Calculated properties

Task: estimate the PBE0 result for ordered InSe0.5S0.5 (R3m) (remark: doubtful: it includes the strain energy of another functional's geometry).
Answer: ΔH_mix relative to InSe (R3m) and InS (R3m) 7.566 meV per atom